the reaction Ir(CH2CHCH2)2* → Ir(CH2CHCH2)(CH2CHCH)* + H* on Si-terminated IrSi(011) (axes b < a < c) / harmonic transition-state theory on rev-vdW-DF2 (remark: this method missed its lab check on barriers) / log10 k_f(200 °C) in s⁻¹ 5.8 / log10 k_f(300 °C) in s⁻¹ 7.3 / log10 k_f(400 °C) in s⁻¹ 8.3 / base-10 logarithm of the per-site reverse rate constant in s⁻¹ at 300 °C and unit coverages 5.7
elementary step H2O* + F* → HF* + OH* on Ir(211) / harmonic transition-state theory on r²SCAN+rVV10//rev-vdW-DF2 (remark: the same calculation in rev-vdW-DF2 missed its lab check on barriers; the saddle is mainly another motion than the bond's breaking) / log10 of the forward rate constant in site⁻¹ s⁻¹ at 200 °C and unit coverages 8.0 / log10 of the forward rate constant in site⁻¹ s⁻¹ at 300 °C and unit coverages 8.4 / log10 of the forward rate constant in site⁻¹ s⁻¹ at 400 °C and unit coverages 8.8 / base-10 logarithm of the per-site reverse rate constant in s⁻¹ at 300 °C and unit coverages 9.9
HCO* dissociation to CH* + O* on O/Mo(110) with an initial coverage of 10.7 O atoms/nm², A = 1.12 nm² / harmonic transition-state theory on optB88-vdW//rev-vdW-DF2 (remark: the same calculation in rev-vdW-DF2 missed its lab check on clean surfaces' barriers; the layer has a lower arrangement that the search missed; the barrier may be far too high, as the path may not begin at the reactant's lowest pose) / log10 k_f(200 °C) in s⁻¹ -0.4 / log10 k_f(300 °C) in s⁻¹ 1.9 / log10 k_f(400 °C) in s⁻¹ 3.5 / base-10 logarithm of the per-site reverse rate constant in s⁻¹ at 300 °C and unit coverages -9.8
dissociation step *AlH(CH3)I → *AlHI + *CH3 on the Al-terminated (001) facet of theta-phase CuAl2 / harmonic transition-state theory on rev-vdW-DF2 (remark: this method missed its lab check on barriers) / log10 k_f(200 °C) in s⁻¹ 5.9 / log10 k_f(300 °C) in s⁻¹ 6.9 / log10 k_f(400 °C) in s⁻¹ 7.6 / base-10 logarithm of the per-site reverse rate constant in s⁻¹ at 300 °C and unit coverages 8.9 / log10 of the reactive sticking coefficient at 300 °C 0.0
surface reaction CNH2(ads) → NH2(ads) + C(ads) on the Si/Ti-terminated (131) face of C54-TiSi2 (lattice parameters a < b < c) / harmonic transition-state theory on RPBE//rev-vdW-DF2 (remark: the surface itself rearranges) / log10 k_f(200 °C) in s⁻¹ 2.3 / log10 k_f(300 °C) in s⁻¹ 4.3 / log10 k_f(400 °C) in s⁻¹ 5.7 / base-10 logarithm of the per-site reverse rate constant in s⁻¹ at 300 °C and unit coverages 2.9
surface reaction SiH(CH3)2_ads → Si(CH3)2_ads + H_ads on single-crystal W(110) / harmonic transition-state theory on rev-vdW-DF2 (remark: this method missed its lab check on barriers) / log10 k_f(200 °C) in s⁻¹ 12.1 / log10 k_f(300 °C) in s⁻¹ 12.4 / log10 k_f(400 °C) in s⁻¹ 12.5 / base-10 logarithm of the per-site reverse rate constant in s⁻¹ at 300 °C and unit coverages 10.3
CpTiCl3* + AlH(CH3)2* → CpTiCl2* + AlH(CH3)2Cl* on the Al-terminated Al3Ti(110) surface / harmonic transition-state theory on rev-vdW-DF2 (remark: this method missed its lab check on barriers) / log10 of the forward rate constant in site⁻¹ s⁻¹ at 200 °C and unit coverages 10.8 / log10 of the forward rate constant in site⁻¹ s⁻¹ at 300 °C and unit coverages 10.8 / log10 of the forward rate constant in site⁻¹ s⁻¹ at 400 °C and unit coverages 10.8 / base-10 logarithm of the per-site reverse rate constant in s⁻¹ at 300 °C and unit coverages 3.3
the reaction Ni(tmeda)Cl2* → Ni(CH3N(CH3)CH2CHN(CH3)CH3)Cl2* + H* on Al/Ni-terminated NiAl(110), tmeda: tetramethylethylenediamine / harmonic transition-state theory on r²SCAN+rVV10//rev-vdW-DF2 (remark: the same calculation in rev-vdW-DF2 missed its lab check on barriers; may be bound too weakly, as this method favours another spin) / log10 k_f(200 °C) in s⁻¹ -8.6 / log10 k_f(300 °C) in s⁻¹ -4.8 / log10 k_f(400 °C) in s⁻¹ -2.1 / base-10 logarithm of the per-site reverse rate constant in s⁻¹ at 300 °C and unit coverages -7.1 / log10 of the reactive sticking coefficient at 300 °C -9.2
MoOCl_ads → MoCl_ads + O_ads on silicon-terminated Mo3Si(110) / harmonic transition-state theory on r²SCAN+rVV10//rev-vdW-DF2 (remark: the same calculation in rev-vdW-DF2 missed its lab check on barriers; no saddle was found on the path) / log10 k_f(200 °C) in s⁻¹ 3.1 / log10 k_f(300 °C) in s⁻¹ 5.0 / log10 k_f(400 °C) in s⁻¹ 6.3 / base-10 logarithm of the per-site reverse rate constant in s⁻¹ at 300 °C and unit coverages 8.4
the reaction SiFCH3* → SiCH3* + F* on Si-terminated tetragonal WSi2(112) / harmonic transition-state theory on rev-vdW-DF2 (remark: this method missed its lab check on barriers; the surface itself rearranges) / log10 k_f(200 °C) in s⁻¹ 5.5 / log10 k_f(300 °C) in s⁻¹ 6.7 / log10 k_f(400 °C) in s⁻¹ 7.6
the reaction Al(CH3)2(Cp)* → Al(CH3)2* + (Cp)* on Al-terminated γ-TiAl(110) / harmonic transition-state theory on RPBE//rev-vdW-DF2 (remark: only an estimate, as no saddle converged; further bonds break past the saddle; the reactant is unbound in this method, so this means little) / log10 k_f(200 °C) in s⁻¹ 8.8 / log10 k_f(300 °C) in s⁻¹ 9.5 / log10 k_f(400 °C) in s⁻¹ 10.0
the reaction SiH2I2* → SiHI2* + H* on Si-terminated TaSi2(10-12) / harmonic transition-state theory on r²SCAN+rVV10//rev-vdW-DF2 (remark: the same calculation in rev-vdW-DF2 missed its lab check on barriers; it probably has a faster way to split; no saddle was found on the path) / log10 k_f(200 °C) in s⁻¹ 13.0 / log10 k_f(300 °C) in s⁻¹ 13.0 / log10 k_f(400 °C) in s⁻¹ 13.0 / base-10 logarithm of the per-site reverse rate constant in s⁻¹ at 300 °C and unit coverages 8.6 / log10 of the reactive sticking coefficient at 300 °C 0.0
reaction Ti(N(CH3)2)CpN* → TiCpN* + N(CH3)2* on N/Ti-terminated TiN(100) / harmonic transition-state theory on rev-vdW-DF2 (remark: this method missed its lab check on barriers) / log10 k_f(200 °C) in s⁻¹ -4.8 / log10 k_f(300 °C) in s⁻¹ -1.6 / log10 k_f(400 °C) in s⁻¹ 0.7 / base-10 logarithm of the per-site reverse rate constant in s⁻¹ at 300 °C and unit coverages 8.3
reaction Ru(Me-amd)2* → Ru(Me-amd)* + Me-amd* on Ru/Si-terminated CsCl-type RuSi(110), Me-amd: N,N'-dimethylacetamidinate / harmonic transition-state theory on r²SCAN+rVV10//rev-vdW-DF2 (remark: the same calculation in rev-vdW-DF2 missed its lab check on barriers; the barrier may be far too high, as the path may not begin at the reactant's lowest pose) / log10 k_f(200 °C) in s⁻¹ 2.0 / log10 k_f(300 °C) in s⁻¹ 4.2 / log10 k_f(400 °C) in s⁻¹ 5.7 / base-10 logarithm of the per-site reverse rate constant in s⁻¹ at 300 °C and unit coverages 8.3
the reaction Al(CH3)2Cl* + ScCl3* → Al(CH3)2Cl2* + ScCl2* on Al/Sc-terminated Al3Sc(111) / harmonic transition-state theory on rev-vdW-DF2 (remark: this method missed its lab check on barriers; only an estimate, as no saddle converged) / log10 of the forward rate constant in site⁻¹ s⁻¹ at 200 °C and unit coverages 0.8 / log10 of the forward rate constant in site⁻¹ s⁻¹ at 300 °C and unit coverages 2.9 / log10 of the forward rate constant in site⁻¹ s⁻¹ at 400 °C and unit coverages 4.4 / base-10 logarithm of the per-site reverse rate constant in s⁻¹ at 300 °C and unit coverages 11.3
CNH* dissociation into NH* and C* on the Co/Si-terminated CoSi(100) surface / harmonic transition-state theory on optB88-vdW//rev-vdW-DF2 (remark: the same calculation in rev-vdW-DF2 missed its lab check on barriers) / log10 k_f(200 °C) in s⁻¹ -9.6 / log10 k_f(300 °C) in s⁻¹ -6.1 / log10 k_f(400 °C) in s⁻¹ -3.6
reaction Al(CH3)2* + CuI* → Al(CH3)2I* + Cu* on Cu(111) / harmonic transition-state theory on optB88-vdW//rev-vdW-DF2 (remark: the same calculation in rev-vdW-DF2 missed its lab check on barriers; the saddle is only one stage's, and another may be higher; DFT didn't follow the whole path) / log10 of the forward rate constant in site⁻¹ s⁻¹ at 200 °C and unit coverages 11.1 / log10 of the forward rate constant in site⁻¹ s⁻¹ at 300 °C and unit coverages 11.1 / log10 of the forward rate constant in site⁻¹ s⁻¹ at 400 °C and unit coverages 11.1 / base-10 logarithm of the per-site reverse rate constant in s⁻¹ at 300 °C and unit coverages 11.4
reaction Rh(cod)(Cp)* → Rh(cyclo[CCHCHCHCH])(cod)* + H* on Rh(111), cod: 1,5-cyclooctadiene / harmonic transition-state theory on RPBE//rev-vdW-DF2 (remark: the reactant is unbound in this method, so this means little) / log10 k_f(200 °C) in s⁻¹ 7.2 / log10 k_f(300 °C) in s⁻¹ 8.2 / log10 k_f(400 °C) in s⁻¹ 8.9
bond scission of adsorbed Mo(CO)2 that gives Mo(CO)* and CO* on Si-terminated MoSi2(112) with the tetragonal crystal structure / harmonic transition-state theory on RPBE//rev-vdW-DF2 / log10 k_f(200 °C) in s⁻¹ -3.3 / log10 k_f(300 °C) in s⁻¹ -0.5 / log10 k_f(400 °C) in s⁻¹ 1.4 / base-10 logarithm of the per-site reverse rate constant in s⁻¹ at 300 °C and unit coverages 10.5
cyclo[CH2CHCHCHCHCH](ad) → C6H6(ad) + H(ad) on ruthenium (0001) / harmonic transition-state theory on r²SCAN+rVV10//rev-vdW-DF2 (remark: the same calculation in rev-vdW-DF2 missed its lab check on barriers) / log10 k_f(200 °C) in s⁻¹ 9.0 / log10 k_f(300 °C) in s⁻¹ 9.8 / log10 k_f(400 °C) in s⁻¹ 10.3 / base-10 logarithm of the per-site reverse rate constant in s⁻¹ at 300 °C and unit coverages 2.0
SiHBr3_ads → SiBr3_ads + H_ads on silicon-terminated NbSi2(10-12) / harmonic transition-state theory on RPBE//rev-vdW-DF2 (remark: no saddle was found on the path; the reactant is unbound in this method, so this means little) / log10 k_f(200 °C) in s⁻¹ 13.0 / log10 k_f(300 °C) in s⁻¹ 13.1 / log10 k_f(400 °C) in s⁻¹ 13.1
splitting of adsorbed cyclo[C(CH2CH3)(SiH3)CHCHCHCH] into surface-bound ethylcyclopentadienyl and SiH3 on the nickel-terminated (100) face of δ-phase Ni2Si (lattice constants b < a < c) / harmonic transition-state theory on rev-vdW-DF2 (remark: this method missed its lab check on barriers; it probably has a faster way to split) / log10 k_f(200 °C) in s⁻¹ 1.6 / log10 k_f(300 °C) in s⁻¹ 3.9 / log10 k_f(400 °C) in s⁻¹ 5.4 / base-10 logarithm of the per-site reverse rate constant in s⁻¹ at 300 °C and unit coverages -2.7 / log10 of the reactive sticking coefficient at 300 °C 0.0
reaction AlH(acac)* → Al(acac)* + H* on Al/Ir-terminated IrAl(110), acac: acetylacetonate / harmonic transition-state theory on r²SCAN+rVV10//rev-vdW-DF2 (remark: the same calculation in rev-vdW-DF2 missed its lab check on barriers; a bond is so stretched that an adsorbate may be little more than its pieces) / log10 k_f(200 °C) in s⁻¹ 11.6 / log10 k_f(300 °C) in s⁻¹ 11.9 / log10 k_f(400 °C) in s⁻¹ 12.1
the reaction Ta((CH3)3CN)(NH3)* → Ta((CH3)3CNH)(NH2)* on N-terminated ε-TaN(10-11) / harmonic transition-state theory on rev-vdW-DF2 (remark: this method missed its lab check on barriers; a much lower path may exist) / log10 k_f(200 °C) in s⁻¹ 0.1 / log10 k_f(300 °C) in s⁻¹ 2.3 / log10 k_f(400 °C) in s⁻¹ 3.8 / log₁₀ of the backward rate constant k_b (s⁻¹) at 300 °C -1.3
surface reaction TaCl5_ads + Al_ads → TaCl4_ads + AlCl_ads on Al-terminated Al3Ta(110) / harmonic transition-state theory on RPBE//rev-vdW-DF2 (remark: a lower path, on which other bonds change too, may exist) / log10 of the forward rate constant in site⁻¹ s⁻¹ at 200 °C and unit coverages 1.7 / log10 of the forward rate constant in site⁻¹ s⁻¹ at 300 °C and unit coverages 3.7 / log10 of the forward rate constant in site⁻¹ s⁻¹ at 400 °C and unit coverages 5.1
elementary step CH2CHCH2* + O* → CH2CHCH* + OH* on Ni(111) / harmonic transition-state theory on rev-vdW-DF2 (remark: this method missed its lab check on barriers) / log10 of the forward rate constant in site⁻¹ s⁻¹ at 200 °C and unit coverages 1.1 / log10 of the forward rate constant in site⁻¹ s⁻¹ at 300 °C and unit coverages 3.2 / log10 of the forward rate constant in site⁻¹ s⁻¹ at 400 °C and unit coverages 4.7 / base-10 logarithm of the per-site reverse rate constant in s⁻¹ at 300 °C and unit coverages 4.9
reaction ZrI2* → ZrI* + I* on Si-terminated ZrSi2(021) (axes c < a < b) / harmonic transition-state theory on RPBE//rev-vdW-DF2 / log10 k_f(200 °C) in s⁻¹ 6.9 / log10 k_f(300 °C) in s⁻¹ 7.9 / log10 k_f(400 °C) in s⁻¹ 8.5 / base-10 logarithm of the per-site reverse rate constant in s⁻¹ at 300 °C and unit coverages 7.1
reaction TiCl4* + SiI3* → TiCl3* + SiClI3* on Si-terminated TiSi(210) (axes b < c < a) / harmonic transition-state theory on RPBE//rev-vdW-DF2 (remark: an adsorbate has partly split; close to its periodic image, so may depend on the cell's size; only an estimate, as no saddle converged) / log10 of the forward rate constant in site⁻¹ s⁻¹ at 200 °C and unit coverages -4.0 / log10 of the forward rate constant in site⁻¹ s⁻¹ at 300 °C and unit coverages -1.0 / log10 of the forward rate constant in site⁻¹ s⁻¹ at 400 °C and unit coverages 1.1 / base-10 logarithm of the per-site reverse rate constant in s⁻¹ at 300 °C and unit coverages 0.6